{"formula": "elementary step MoOF2* + * → MoF2* + O* on Mo(110)", "xc": "harmonic transition-state theory on RPBE//rev-vdW-DF2", "remark": "the saddle has no imaginary mode on a rigid slab; the barrier may be too low, as DFT didn't follow the whole path", "decadic logarithm of the forward rate coefficient in s⁻¹ at 200 °C": 10.0, "decadic logarithm of the forward rate coefficient in s⁻¹ at 300 °C": 10.4, "decadic logarithm of the forward rate coefficient in s⁻¹ at 400 °C": 10.7, "log10 of the backward rate constant in site⁻¹ s⁻¹ at 300 °C and unit coverages": 5.6}
{"formula": "dissociation step *CH2C(CH2)CO → *CH2CCH2 + *CO on the (10-11) facet of Ru", "xc": "harmonic transition-state theory on r²SCAN+rVV10//rev-vdW-DF2", "remark": "the same calculation in rev-vdW-DF2 missed its lab check on barriers", "decadic logarithm of the forward rate coefficient in s⁻¹ at 200 °C": 8.0, "decadic logarithm of the forward rate coefficient in s⁻¹ at 300 °C": 9.1, "decadic logarithm of the forward rate coefficient in s⁻¹ at 400 °C": 9.8, "log10 of the backward rate constant in site⁻¹ s⁻¹ at 300 °C and unit coverages": 1.1}
{"formula": "dissociation step *CH3CH → *CH3 + *CH on the (211) facet of Rh", "xc": "harmonic transition-state theory on RPBE//rev-vdW-DF2", "decadic logarithm of the forward rate coefficient in s⁻¹ at 200 °C": 1.4, "decadic logarithm of the forward rate coefficient in s⁻¹ at 300 °C": 3.3, "decadic logarithm of the forward rate coefficient in s⁻¹ at 400 °C": 4.7, "log10 of the backward rate constant in site⁻¹ s⁻¹ at 300 °C and unit coverages": 1.6}
{"formula": "the reaction Ir(Cp)* + H* → Ir* + CpH* on Ir(211)", "xc": "harmonic transition-state theory on optB88-vdW//rev-vdW-DF2", "remark": "the same calculation in rev-vdW-DF2 missed its lab check on barriers; the saddle is mainly another motion than the bond's breaking", "log10 of the forward rate coefficient in s⁻¹ per surface site at 200 °C, for unit coverages of the reactants": -4.4, "log10 of the forward rate coefficient in s⁻¹ per surface site at 300 °C, for unit coverages of the reactants": -1.5, "log10 of the forward rate coefficient in s⁻¹ per surface site at 400 °C, for unit coverages of the reactants": 0.6, "log10 of the backward rate constant in site⁻¹ s⁻¹ at 300 °C and unit coverages": 1.7}
{"formula": "SiHI* → SiH* + I* on the Si-terminated tetragonal MoSi2(112) surface", "xc": "harmonic transition-state theory on RPBE//rev-vdW-DF2", "remark": "the surface itself rearranges", "decadic logarithm of the forward rate coefficient in s⁻¹ at 200 °C": 11.2, "decadic logarithm of the forward rate coefficient in s⁻¹ at 300 °C": 11.5, "decadic logarithm of the forward rate coefficient in s⁻¹ at 400 °C": 11.7, "log10 of the backward rate constant in site⁻¹ s⁻¹ at 300 °C and unit coverages": 8.0}
{"formula": "reaction SiBr2Cl* → SiBrCl* + Br* on Si-terminated ZrSi2(021) (axes c < a < b)", "xc": "harmonic transition-state theory on RPBE//rev-vdW-DF2", "decadic logarithm of the forward rate coefficient in s⁻¹ at 200 °C": 9.6, "decadic logarithm of the forward rate coefficient in s⁻¹ at 300 °C": 10.1, "decadic logarithm of the forward rate coefficient in s⁻¹ at 400 °C": 10.4, "log10 of the backward rate constant in site⁻¹ s⁻¹ at 300 °C and unit coverages": 3.1}
{"formula": "Al(CH3)2Cl* → Al(CH3)2* + Cl* on Al-terminated θ-CuAl2(001) with 10.9 N/nm² preadsorbed", "case": "A = 1.46 nm²", "xc": "harmonic transition-state theory on RPBE//rev-vdW-DF2", "remark": "the surface itself rearranges; may include a further rebuilding of the surface", "decadic logarithm of the forward rate coefficient in s⁻¹ at 200 °C": 4.1, "decadic logarithm of the forward rate coefficient in s⁻¹ at 300 °C": 5.7, "decadic logarithm of the forward rate coefficient in s⁻¹ at 400 °C": 6.8, "log10 of the backward rate constant in site⁻¹ s⁻¹ at 300 °C and unit coverages": 13.1}